DFT results

Q: What does PBE0-D3(BJ) give for the gas-phase reaction Nb(NtBu)Br3 → Nb(NtBu)Br2 + Br?
A: The Nb-Br bond distance to the departing ligand in the reactant complex is 2.441 Å, the summed Wiberg-Mayer bond order to the departing ligand is 0.95, the inverse compliance constant of the breaking bond is 209 N/m, the QTAIM charge of the leaving ligand in the reactant is -0.53 e and the non-ZPE-corrected dissociation energy to fragments in their unrelaxed geometries is 415 kJ/mol.